bare CoSi2(111), ending in a Si-Co-Si trilayer, surface Si atom (bonded to 3 Co and 3 Si, and to Co of the adsorbate; 0.1 Å above the adsorbate-free surface's top heavy atom) beside intact adsorbed CoCp(CO)2, coverage 0.91 per nm² by PBEsol ΔSCF on r2SCAN+rVV10 geometries (remark: its lab check passed, but had no case like this; partly dissociated, with a bond stretched by over 18%) → Si 2p3/2 core-level binding energy (CLBE, Fermi-level reference, aligned to one measured peak) 99.30 eV, Si 2p3/2 binding energy shift relative to the substrate peak -0.28 eV
the aqueous oxidation of the Si-Ge bond of Si(GeH3)2F-GeH3 (a cluster model of SiGe) by H2O2, 3 further explicit waters, etchant at 1 mol/L, multistep oxidation by ωB97M-V/C-PCM//B3LYP-D4 (remark: this method missed its lab check; the change with temperature is unreliable; ωB97M-V's barriers for Ge and SiGe are far above those from measured etch rates) → log₁₀(k_TST/s⁻¹) per bond (80 °C, [etchant] = 1 M) -1.2
bare (0001)-oriented cobalt surface, ordered monolayer of the thiol C4H10S (R-SH → RS* + ½ H2, R = butyl), packing density 5.44 molecules/nm², 2 per supercell by optB88-vdW on rev-vdW-DF2 geometries (remark: not checked against measurements) → energy of reaction per attached molecule starting from the unfunctionalised substrate and the gas (negative if downhill) -2.04 eV
Pca2₁ ZrO2 with 12.5% Sc on cation sites and 6.25% F on anion sites, 0 GPa, Zr28Sc4O60F4 quasirandom supercell, single configuration, single domain, 1-axis on the long axis, 3-axis on the polarization vector as defined from cubic fluorite by DFT-HSE06 (remark: not checked against measurements) → elastic constant C44 84 GPa, elastic constant C55 78 GPa, elastic constant C66 112 GPa
clean m-ZrO2(-111), ligand transfer O* + Hacnac → O-H* + acnac* (acnac = 4-iminopent-2-en-2-olate), which hands acnac to a top Zr atom (originally bonded to 6 O), surface area of 1.33 nm² per cell by HSE06-D3(BJ)//r2SCAN+rVV10 (remark: not checked against measurements; the barrier may be largely the molecule's release from another site) → E_a from the adsorbed state 0.41 eV, E_TS relative to the separated reactants -1.73 eV, reverse barrier 0.44 eV
adsorbed SiOH on Ru(10-15) by rev-vdW-DF2 → minimum adsorbate–surface Si–Ru distance 2.46 angstrom, O-H bond length of the adsorbed species 0.97 angstrom, O-Si bond length of the adsorbed species 1.66 angstrom
the aqueous cleavage of the In-N bond of InCl2(H2O)-NH2 (a cluster model of InN) by H3PO4, 3 further explicit waters, etchant at 1 mol/L, a path on which the metal first binds the new group by r2SCAN-D4/SMD//B3LYP-D4 (remark: this method missed its lab check; the change with temperature is unreliable; the metal has fewer neighbors than in many solids, so may react far more easily than its film; the metal may hold too few waters; ωB97M-V's barriers on metals are below measured ones) → log₁₀(k_TST/s⁻¹) per bond (80 °C, [etchant] = 1 M) 3.0, log₁₀(k_TST/s⁻¹) per bond (160 °C, [etchant] = 1 M) 4.8
disilicon dinitride oxide [Cmc2_1], O vacancy (V_O), charge -1, spin 1/2, about C1 symmetry, nucleus: Si with 3 N at 1.79 to 1.84 Å and 1 Si at 2.38 Å, with the most spin by r2SCAN on HSE06 geometries → spin-up minus spin-down electron count in the atom's Voronoi cell 0.275 electrons
F adatom on amorphous SiO2 with 4.1 OH/nm², coverage of 0.69 × 10¹⁴ cm⁻² by r2SCAN+rVV10 (remark: one small patch, and a learned potential made the glass; the surface is metastable, as it has a lower form; a bond of the surface opens) → shortest F-Si bond length between adsorbate and surface 1.59 angstrom
[Co(C4H4NO2)(H2O)5]⁺(aq), octahedral, quartet, ligand bound by 1 amide N; ligand, in any protonation state: succinimidate by B3LYP-D4/C-PCM with no outer waters → bond length from Co to the ligand's amide N 2.119 Å, minimum Co–O(H2O) bond distance 2.121 angstrom, maximum Co–O(water) bond length 2.159 angstrom
electron-attachment-induced cleavage of vapor-phase InCl2(OH2) into neutral InCl(OH2) and the atomic chlorine anion by PBE0-D3(BJ)//ωB97X-D3(BJ) (remark: not checked against measurements) → 0 K thermochemical limit for the reaction -1.37 eV
surface step NbI5* + H* ⟶ NbI4* + HI* on NbSi2(10-12) terminated by Si by optB88-vdW//rev-vdW-DF2 (remark: this method puts whole depositions too far uphill; the surface itself rearranges) → reaction energy with each species adsorbed separately 0.37 eV
a free-standing (110) film of 5 cation layers cut from polar orthorhombic (Pmn21) HfO2, indexed on a 3.4 × 5.1 × 3.8 Å cell, with 2 × (O replaced by NH) on each face per 47 Å² cell by r2SCAN on r2SCAN+rVV10 geometries (remark: not checked against measurements) → surface energy σ (mean of both faces, relative to the crystal and free NH3 and H2O at 0 K) 2.16 J m⁻², energy above the monoclinic bulk (space group P21/c), with NH3 and H2O referenced to the free molecules at 0 K 754.5 meV per cation, parent bulk phase energy with the monoclinic (P21/c) bulk set to zero 125.0 meV per cation, ΔE_rxn of the bare slab with NH3, evolving H2O, per O exchanged for NH (negative if exothermic) 1.091 eV
Mo (110), bare, reaction PhPO3H2 → C6H6O3P* + H* (by O-H scission; PhPO3H2 = phenylphosphonic acid), A = 1.12 nm² per cell by optB88-vdW//r2SCAN+rVV10 (remark: r2SCAN+rVV10 missed its lab check on barriers) → activation barrier relative to the adsorbed state 0.10 eV, apparent activation energy relative to the separated reactants -3.46 eV
F-doped In2O3 (Ia-3, 4.17% of O sites substituted, 1.9×10²¹ cm⁻³), non-SOC calculation, ordered array of neutral impurities, host at its undoped r2SCAN lattice constants by DFT-r2SCAN (remark: not checked against measurements) → E_F − E_CBM of the pure host at equal electron concentration with a homogeneous compensating background charge 1.702 eV
uncovered Cu(110) surface, etch step NF3(g) → F (on 2 Cu) + NF2 (on 2 Cu) (NF3 breaking its N-F bond), surface area of 1.08 nm² per cell by r2SCAN+rVV10 (remark: not checked against measurements) → E_a from the adsorbed state 0.08 eV, E_TS relative to the separated reactants -0.28 eV, reverse barrier 2.67 eV, highest overall barrier between any state and a later state on the energy profile 0.08 eV
wurtzite AlN [P63mc], N on Al's site, in its lowest form at each charge by DD-r2SCAN (remark: not checked against measurements) → Ω_rel for q = +1 with E_F at the valence-band maximum -5.7 Å³, relaxation volume (charge state +1, electron reservoir at the CBM) 1.3 Å³, biaxial strain coefficient of the formation energy ((001) plane, tensile strain positive) in charge state +1, Fermi energy at the valence-band maximum 139 meV/%, lowest slope of formation energy vs. tensile strain among defect orientations, uniaxial stress along [100], charge +1, Fermi level at the valence band maximum 1 meV/%, strain coefficient of the formation energy (tension positive) for uniaxial loading along [100] with free lateral relaxation, most positive over orientations, charge +1, Fermi level at E_V 146 meV/%
a-InGaZnO (In:Ga:Zn = 1:1:4), O atom (bonded to 1 Ga and 2 Zn; 3.89 Å from the defect) at interstitial H (charge +1; as a hydroxyl; nearest metals Zn at 2.3 Å, Ga at 2.5 Å, Zn at 2.5 Å, In at 2.6 Å and Zn at 2.9 Å) by LAK on r2SCAN geometries (remark: such values missed their lab check; a learned potential made the glass; includes a lasting rearrangement of the glass; the sign means little, as η is near 1) → ¹⁷O NMR quadrupolar coupling parameter C_Q -3.10 MHz
aqueous cleavage of the Si-H bond of SiH-H on an edge of a ten-atom cage cut from silicon and capped with H, as on a (100) face (a cluster model of silicon) by F⁻, 3 added explicit waters, c(etchant) = 1 mol/L, along the associative path by B3LYP-D4/C-PCM (remark: this method missed its lab check) → ΔG at 25 °C from the lower to the upper of the two points defining the ωB97M-V barrier 129.5 kJ/mol
Si-terminated C49-TiSi2(021) slab (cell edges a < c < b) with adsorbed TiF by rev-vdW-DF2 → q_Bader(ads) 0.70 e, work function shift on adsorption at 1 adsorbate per 1.36 nm² 0.25 eV, ω_max of the adsorbate (harmonic) 686 cm⁻¹
a-InGaZnO (In:Ga:Zn = 1:3:6), O atom (bonded to 1 Ga and 3 Zn; 3.32 Å from the defect) at an O vacancy holding two H (charge 0; as two H on metals; the missing O was bonded to 1 Ga and 3 Zn; nearest metals Ga at 1.9 Å, Zn at 2.0 Å, Zn at 2.0 Å, Zn at 2.3 Å and Ga at 3.4 Å) by HSE06 on r2SCAN geometries (remark: such values missed their lab check; a learned potential made the glass) → ¹⁷O NMR quadrupolar coupling parameter C_Q -3.09 MHz
bare Cu(111) surface relative to amorphous TiO2 with 4.1 OH nm⁻², initial uptake of trichloro(cyclopentadienyl)hafnium with no inhibitor, precursor gas at 10 Pa by transition-state theory on r2SCAN+rVV10 (no better than guessing on published processes) (remark: this method missed its lab check on sticking probabilities; first steps on ideal surfaces, not a film's selectivity; one patch of a glass that a learned potential made; the limits are for a further step that takes 1 s or no time; this approach missed its lab check on selectivity) → lower limit of log10 r_uptake(Cu(111)) − log10 r_uptake(TiO2) at 150 °C -2.9, lower limit of log10 r_uptake(Cu(111)) − log10 r_uptake(TiO2) at 250 °C -5.7, lower limit of log10 r_uptake(Cu(111)) − log10 r_uptake(TiO2) at 350 °C -7.6, upper limit of log10(R_Cu(111)/R_TiO2) for uptake at 150 °C 0.0, upper limit of log10(R_Cu(111)/R_TiO2) for uptake at 250 °C 0.0, upper limit of log10(R_Cu(111)/R_TiO2) for uptake at 350 °C 0.0
rhombohedral germanium(II) telluride, substitutional Fe impurity at the Ge site (Fe_Ge) by DD-RSH-CAM → nearest-neighbour Fe–Te distance, charge state 0 2.83 angstrom, displacement of Fe from the lattice site in charge state 0 0.08 angstrom
clean TiN(100) surface after uptake of 16.8 Cl atoms/nm², surface area of 0.71 nm² per cell by r2SCAN+rVV10 (remark: a rebuilt layer, which a real surface needn't reach; the slab may be too thin) → work function 6.25 eV, Δφ vs. the unmodified surface 3.45 eV
alpha-aluminium oxide, substitutional As impurity at the Al site (As_Al), neutral charge state, defect density 1×10²⁰ cm⁻³ by HSE06 (partly with r2SCAN force constants) + T-matrix and Boltzmann transport (remark: the same calculation in r2SCAN missed its lab check) → average rate of phonon scattering by defects at 2 THz 0.93 ns⁻¹, average rate of phonon scattering by defects at 3 THz 7.2 ns⁻¹, average rate of phonon scattering by defects at 4 THz 70 ns⁻¹, average rate of phonon scattering by defects at 6 THz 150 ns⁻¹, average rate of phonon scattering by defects at 8 THz 160 ns⁻¹, average rate of phonon scattering by defects at 12 THz 140 ns⁻¹
gaseous MoCl3Br, name: bromotrichloromolybdenum by ωB97M-V//ωB97X-D3(BJ) → molybdenum 4d content of the orbital vacated by vertical electron removal 59 %, chlorine 3p content of the orbital vacated by vertical electron removal 27 %, bromine 4p content of the orbital vacated by vertical electron removal 11 %, root-mean-square orbital radius r_rms of the electron removed by vertical ionization 1.8 angstrom
reaction Ta((CH3)3CN)(NH2)* → Ta((CH3)3CN)(NH)* + H* on N-terminated ε-TaN(10-11) by rev-vdW-DF2 (remark: this method puts whole depositions too far uphill) → reaction energy with each species adsorbed separately -0.67 eV
single gas-phase pair of neutral Al and Sb atoms, best candidate found for the electronic ground state by scalar-relativistic r2SCAN → energy of the next electron configuration found above the lowest at 0.45 Å separation 0.02 eV, energy of the next electron configuration found above the lowest at 0.5 Å separation 0.77 eV, energy of the next electron configuration found above the lowest at 0.6 Å separation 0.57 eV, energy of the next electron configuration found above the lowest at 1.8 Å separation 0.93 eV, energy of the next electron configuration found above the lowest at 2 Å separation 0.16 eV, energy of the next electron configuration found above the lowest at 2.2 Å separation 0.41 eV
interstitial H near the a-HfO2/a-In3GaZn2O8 interface, 2.9 Å deep in the amorphous HfO2 measured from interface #2, number of bonds: 1 to O for charge +1 e, 2 to Hf and 1 to Zn for charge -1 e by TASK (remark: one site in one model; one charge is only metastable; its depth differs with its charge; the same calculation in HSE06 missed its lab check) → (+1/-1) charge transition level above the a-In3GaZn2O8 VBM 2.72 eV
gas-phase dissociation SnEt → Sn + C2H5 by B2GP-PLYP-D3(BJ)//ωB97X-D3(BJ) (remark: not checked against measurements; an atom's spin-orbit lowering may be too small) → bond cleavage energy at 0 K 2.03 eV
single gas-phase pair of neutral Co and Sr atoms, different orbitals for different spins, lowest state found by scalar-relativistic r2SCAN → number of spin-up minus spin-down electrons with the atoms 0.25 Å apart 1, number of spin-up minus spin-down electrons with the atoms 0.3 Å apart 1, number of spin-up minus spin-down electrons with the atoms 0.35 Å apart 1, number of spin-up minus spin-down electrons with the atoms 0.4 Å apart 3, number of spin-up minus spin-down electrons with the atoms 0.45 Å apart 3, number of spin-up minus spin-down electrons with the atoms 0.5 Å apart 1
β-Si3N4(0001) substrate with reactive-site densities of 6.0 NH2/nm² and 6.0 NH/nm², reaction N-Hf(NMe2)3* + NH3 + NH3 → N-Hf(NH2)(NMe2)2* + HNMe2 + NH3 (co-reactant's ligand exchange; following N-H* + Hf(NMe2)4 → N-Hf(NMe2)3* + HNMe2; the grafted Hf is bonded to one NH and one NH2 of the surface), A = 1.50 nm² per surface cell by RPBE//r2SCAN+rVV10 (remark: r2SCAN+rVV10 missed its lab check on barriers) → E_a from the adsorbed state 1.22 eV, TS energy vs. separated reactants 0.87 eV, energy barrier of the reverse surface reaction, from adsorbed products 0.60 eV, energetic span δE, max(E_j − E_i) with state j after state i, desorption included 1.22 eV